DFT results

According to G0W0 from r2SCAN, with spin-orbit coupling where it matters, averaged at 300 K, over all directions, rhombohedral Hf8Se18Th [R-3m] (start: r²SCAN, carriers: electrons) has a mean effective mass of conduction electrons from one-shot GW of 0.61 m_0.
According to G0W0 from r2SCAN, with spin-orbit coupling where it matters, averaged at 300 K, over all directions, cubic RbTaO3 (rubidium tantalate) [Pm-3m] has a mean effective mass of conduction electrons from one-shot GW of 0.47 m_0.